DFT results

| compound | functional | remark | result |
|---|---|---|---|
| V3Si contact on diamond(001) | r²SCAN | - | areal energy density of the interface 3.70 J/m^2 |
| Pm-3m ScAl3(100) on I4mm BaSrTi2O6(110) [perovskite (100)] | r²SCAN+rVV10 | this method failed a lab check: work of separation | ideal work of separation 2.53 J/m^2 |
| TaSi2 contact on AlP(110) | r²SCAN | - | areal energy density of the interface 1.75 J/m^2 |
| amorphous Dy0.8Mg0.2O1.4 on GaN | dielectric-dependent PBE0 | a learned potential made the glass; 4f levels left out | calculated electronic band gap of the insulating layer 5.424 eV |
| Zr on β-Ga2O3(100) | r²SCAN with HSE06 band edges | this method failed its lab check | electron Schottky barrier 0.15 eV; hole Schottky barrier 4.03 eV |
| film of Pr(0001) on Rb2PtCl6(110) | r²SCAN+rVV10 | - | minimum distance across the interface d_min 2.84 Å; interfacial dipole energy -2.00 eV |
| Bi2Sn2O7(110)/SrBi2O4(100) junction | r²SCAN+rVV10 with HSE06 band edges | - | valence band lineup (film measured from the substrate) -0.63 eV |
| SrTiO3/NaTa0.25Sb0.75O3 on NaTa0.25Sb0.75O3(001) | a dielectric-dependent hybrid + spin-orbit coupling | - | valence band lineup (first layer measured from the second layer) 1.098 eV; calculated bandgap of the first layer 3.566 eV; calculated bandgap of the second layer 4.698 eV |
| film of Cr(110) on CoAl(110) | r²SCAN+rVV10 | - | ideal work of separation 5.85 J/m^2; minimum distance across the interface d_min 2.52 Å; ΔΦ (film relative to the substrate) 0.13 eV |
| film of Cu3Al(100) on ThRh3(111) | r²SCAN+rVV10 | - | ideal work of separation 3.52 J/m^2; minimum distance across the interface d_min 2.38 Å; ΔΦ (film relative to the substrate) 1.00 eV |
| film of tetragonal BaTiO3(110) (distorted by relaxation) on 1L WS2 | r²SCAN+rVV10 | it rests on a soft mode; an idealized interface; this method failed its lab check | inverse areal capacitance of the interface with ions free to relax 9.7 m²/F; relaxed-ion interfacial contribution to the equivalent oxide thickness 3.3 Å |
| Cmc21 K2Se3(010) on P-43m Cu3TaS4(100) | r²SCAN+rVV10 with HSE06 band edges | - | valence band lineup (film measured from the substrate) 0.79 eV; conduction band lineup (film measured from the substrate) -0.57 eV |
| Au(111) in contact with NaTaO3(001) | r²SCAN+rVV10 | - | film–substrate separation 2.32 Å |
| film of Zr(0001) on TiAl(101) | r²SCAN+rVV10 | - | ideal work of separation 3.61 J/m^2; minimum distance across the interface d_min 2.73 Å; ΔΦ (film relative to the substrate) -0.02 eV |
| C2/m CuAl(001) on Fm-3m SrF2(111) | r²SCAN+rVV10 | - | minimum distance across the interface d_min 1.83 Å; interfacial dipole energy 1.93 eV |
| film of cubic CdS(110) on ZnTe(110) | r²SCAN+rVV10 | - | work of separation W_sep 1.03 J/m^2; closest atomic contact across the interface 2.33 Å; dipole at the interface 0.04 eV |
| Fe(110) in contact with Na2O(111) | r²SCAN+rVV10 | - | film–substrate separation 2.86 Å |
| Sn(100) in contact with MgO(001) | r²SCAN+rVV10 with HSE06 band edges | - | electron Schottky barrier 3.49 eV |
| film of GeSb2Te4(0001) on BiOF(001) | r²SCAN+rVV10 | - | ideal work of separation 0.31 J/m^2; minimum distance across the interface d_min 3.41 Å; interfacial dipole energy -0.09 eV |
| CuAu(101) on BN(0001) (layered boron nitride structure) | r²SCAN+rVV10 with HSE06 band edges | - | electron Schottky barrier 3.41 eV |
| Pd(001) in contact with β-silicon nitride-structured Si3N4(0001) | r²SCAN+rVV10 | - | film–substrate separation 1.39 Å |
| crystalline Mo3Pt/a-ZrO2, interfacial oxygen 7 nm⁻² | r²SCAN with HSE06 band edges | a learned potential made the glass; doubtful | hole Schottky barrier 3.291 eV |
| film of WSi2(001) on MgSe2(100) | r²SCAN+rVV10 | - | minimum distance across the interface d_min 2.40 Å; interfacial dipole energy 0.08 eV |
| P63/mmc Ti3SiC2(0001) on C2/c LaNbO4(110) | r²SCAN+rVV10 with HSE06 band edges | this method failed a lab check: a barrier's change between two metals on one substrate | electron Schottky barrier 0.70 eV; hole Schottky barrier 4.56 eV |